Computed values

Compound & Space group & System & Functional & Remark & Result \\
\hline
AlHf$_{4}$P & No. 97 & - & r2SCAN+rVV10 & - & cell volume per atom 18.6 Å³ per atom \\
ZnIn2SiN4 & I-42m & (112) surface & r2SCAN meta-GGA & may be polar & surface energy 2.24 J m⁻² \\
NbO$_{4}$Ru & No. 65 & - & r2SCAN+rVV10 & - & net magnetic moment μ 0.00 μ_B/atom \\
B$_{3}$O$_{6}$Sb & No. 5 & - & the study of doping limits (r2SCAN, against HSE06's band edges) & - & p-type dopability limit above the valence band edge 0.66 eV \\
MgHg2Te3 & Cc & - & G0W0@r2SCAN & - & computed electronic energy gap E$_{g}$ in the G0W0 approximation 1.21 eV \\
Cu$_{3}$La$_{3}$Pd$_{2}$ & No. 63 & - & r2SCAN meta-GGA & - & cell volume per atom 22.6 Å³ per atom \\
Sc3MgO & Pm-3m & - & r2SCAN+rVV10 & - & formation enthalpy -1.35 eV/atom \\
AlGeTa$_{4}$ & No. 97 & - & r2SCAN meta-GGA & - & modulus of elasticity in shear 117 GPa; Young's modulus 294 GPa \\
CsNaAu2 & Pnma & - & r2SCAN meta-GGA & - & cell volume per atom 32.2 Å³ per atom \\
uzonite (tetraarsenic pentasulfide) & - & start: r²SCAN & G0W0@r2SCAN & - & smallest direct energy gap from single-shot GW with r²SCAN orbitals and eigenvalues 3.23 eV; G₀W₀/r²SCAN gap difference E$_{g}$(direct) − E$_{g}$(fundamental) 0.27 eV \\
NaSi & C2/c & - & HSE06 hybrid DFT & - & computed E$_{g}$ (direct) 1.74 eV \\
Ag$_{32}$NbY$_{31}$ & No. 229 & - & DFT-LDA & - & cell volume per atom 22.0 Å³ per atom \\
As$_{2}$BeK$_{4}$ & No. 166 & (0001) surface plane & r2SCAN+rVV10 & - & ionization potential 2.51 eV \\
Ag$_{2}$MgS$_{4}$Si & No. 31 & - & r2SCAN meta-GGA & - & formation enthalpy -0.78 eV/atom \\
Al$_{6}$NiRu$_{5}$ & No. 71 & - & r2SCAN meta-GGA & - & bulk modulus B$_{0}$ 212 GPa \\
ZrMoN2 & R-3m & - & r2SCAN meta-GGA & - & formation enthalpy -1.06 eV/atom \\